Computed values

r2SCAN+D3(BJ) run on S2 Se2 Sn1 V1 (space group P3m1, trigonal), (0001) biaxial strain, ε = +0.8% finished: density of states within about 0.2 eV of the Fermi level = 0.339 states/eV per atom, spin polarisation near the Fermi level = 77.70 %, largest spin moment on one atom = 1.411 μB, energy relative to the unstrained cell = 1.139 meV/atom, mean in-plane stress, positive in tension = 1.047 GPa
DFT-r2SCAN run on Mn6 Sc1 Sn6 (space group P6/mmm, hexagonal) finished: magnetic moment = 1.32 μB/atom